YZn2Ga2 in I4/mmm, no. 139 by the RPA on formation and cohesion (on PBEsol's orbitals) => formation energy by the RPA -0.51 eV per atom, cohesive energy by the RPA 2.80 eV per atom
C15 CaAl2 by the RPA on formation and cohesion (on PBEsol's orbitals) => formation energy by the RPA -0.33 eV per atom, cohesive energy by the RPA 2.97 eV per atom; vs observed: formation enthalpy = -100 kJ/mol, or -0.346 eV/atom